crystal, symmetry, functional, result
tetragonal ScIn(AsO4)2, I-4m2, DFT-r2SCAN, gap slope with pressure 47.0 meV/GPa; theoretical gap slope with log volume -7.13 eV; theoretical least direct gap slope with log volume -6.99 eV; hydrostatic bulk modulus 152 GPa
tetragonal Sr3GeO5, I4cm, DFT-r2SCAN, gap slope with pressure 26.1 meV/GPa; theoretical gap slope with log volume -2.15 eV; theoretical least direct gap slope with log volume -2.03 eV; hydrostatic bulk modulus 82.1 GPa
orthorhombic KNa2AuO2, Pnnm, DFT-r2SCAN, gap slope with pressure 97.0 meV/GPa; theoretical gap slope with log volume -3.41 eV; theoretical least direct gap slope with log volume -3.58 eV; hydrostatic bulk modulus 35.1 GPa
hexagonal KCuTe, P63/mmc, r2SCAN+rVV10, gap slope with pressure 115 meV/GPa; theoretical gap slope with log volume -3.49 eV; theoretical least direct gap slope with log volume -3.49 eV; hydrostatic bulk modulus 30.5 GPa
orthorhombic HfSiTe4, Cmc21, r2SCAN+rVV10, gap slope with pressure -82.2 meV/GPa; theoretical gap slope with log volume 2.21 eV; theoretical least direct gap slope with log volume 2.99 eV; hydrostatic bulk modulus 26.8 GPa
triclinic C24H38Si2, P-1, r2SCAN+rVV10, gap slope with pressure -19.0 meV/GPa; theoretical gap slope with log volume 0.19 eV; theoretical least direct gap slope with log volume 0.14 eV; hydrostatic bulk modulus 9.8 GPa
monoclinic La(SeO3)F, P21/c, DFT-r2SCAN, gap slope with pressure -10.7 meV/GPa; theoretical gap slope with log volume 0.51 eV; theoretical least direct gap slope with log volume -0.83 eV; hydrostatic bulk modulus 47.8 GPa
orthorhombic Ba2FeS3, Pnma, r2SCAN+rVV10, gap slope with pressure -13.4 meV/GPa; theoretical gap slope with log volume 0.68 eV; theoretical least direct gap slope with log volume 0.57 eV; log moment slope with log volume 0.16; hydrostatic bulk modulus 50.5 GPa
monoclinic Rb2Ge2S5, C2/c, r2SCAN+rVV10, gap slope with pressure 29.8 meV/GPa; theoretical gap slope with log volume -0.49 eV; theoretical least direct gap slope with log volume -0.49 eV; hydrostatic bulk modulus 16.4 GPa
orthorhombic CdZn3O4, Pmn21, DFT-r2SCAN, gap slope with pressure 4.8 meV/GPa; theoretical gap slope with log volume -0.66 eV; theoretical least direct gap slope with log volume -0.66 eV; hydrostatic bulk modulus 138 GPa
monoclinic LiV3O8 (lithium trivanadate), P21/m, DFT-r2SCAN, gap slope with pressure 13.5 meV/GPa; theoretical gap slope with log volume -0.75 eV; theoretical least direct gap slope with log volume -0.25 eV; hydrostatic bulk modulus 55.6 GPa
orthorhombic Mg2CdS3, Fdd2, DFT-r2SCAN, gap slope with pressure 65.5 meV/GPa; theoretical gap slope with log volume -3.92 eV; theoretical least direct gap slope with log volume -3.92 eV; hydrostatic bulk modulus 59.9 GPa
tetragonal Ba2LaZn2TaO8, P4/mmm, DFT-r2SCAN, gap slope with pressure -30.2 meV/GPa; theoretical gap slope with log volume 4.40 eV; theoretical least direct gap slope with log volume 0.43 eV; hydrostatic bulk modulus 146 GPa
tetragonal CaLaON, P4/mmm, DFT-r2SCAN, gap slope with pressure -40.3 meV/GPa; theoretical gap slope with log volume 4.89 eV; theoretical least direct gap slope with log volume 4.98 eV; hydrostatic bulk modulus 121 GPa
monoclinic BaSrTaN3, C2/c, DFT-r2SCAN, gap slope with pressure -14.2 meV/GPa; theoretical gap slope with log volume 1.30 eV; theoretical least direct gap slope with log volume 1.30 eV; hydrostatic bulk modulus 91.9 GPa
tetragonal SrPdTe, I41md, r2SCAN+rVV10, gap slope with pressure -24.8 meV/GPa; theoretical gap slope with log volume 1.57 eV; theoretical least direct gap slope with log volume 1.69 eV; hydrostatic bulk modulus 63.0 GPa